When rock salt magnesium sulfide is calculated with r2SCAN+D3(BJ), the energy relative to the P42/mnm structure is -95.53 meV/atom.